Simulation summary

| formula | symmetry | system | method | remark | As 3d BE shift vs. pristine crystal [eV] |
|---|---|---|---|---|---|
| zinc-blende AlAs | F$\bar{4}$3m, cubic | Vac$_{\mathrm{As}}$–H$_{\mathrm{i}}$, charge -2, atom: As with 4 Al at 2.44 to 2.91 Å, 2.2 Å from the defect | HSE06 ΔSCF on r²SCAN geometries | such values missed their lab check; one k-point can split like atoms by about 0.3 eV | -1.05 |